Computed values

Nb in place of one Mo atom 2.3 Å below the Mo/Si-terminated tetragonal MoSi2(110) surface by rev-vdW-DF2 => vertical offset of Nb above the highest atoms of the clean substrate -2.26 Å, off-site relaxation distance of niobium 0.05 Å, shortest Nb–Si distance 2.63 Å, shortest Nb–Mo distance 3.17 Å, Bader charge on Nb 0.71 e, greatest distance moved by a host atom 0.08 Å